Calculated properties

DD-PBE0 on HSE06 geometries gives the N self-interstitial paired with a substitutional Fe impurity at the Ga site (N(i)–Fe(Ga)) in GaN (charge 0, spin 2, about Cs symmetry, nucleus: Ga with 4 N at 1.94 to 1.96 Å, 3.16 Å from the atom with the most spin, mean of 2 alike) (remark: the isotropic part lacks core polarization) an A_iso(⁶⁹Ga) of 9.62 MHz and a Ga-69 dipolar hyperfine constant A_dip (A∥ = A_iso + 2A_dip) of 1.00 MHz.

HSE06 hybrid DFT gives a substitutional Cr impurity at the Ga site (CrGa) in GaP (charge 0, spin 3/2, about C3v symmetry, nucleus: Ga with 4 P at 2.35 to 2.36 Å, 3.81 Å from the atom with the most spin, mean of 3 alike) (remark: the isotropic part lacks core polarization) an A_iso(⁶⁹Ga) of 10.9 MHz and a Ga-69 dipolar hyperfine constant A_dip (A∥ = A_iso + 2A_dip) of 0.23 MHz.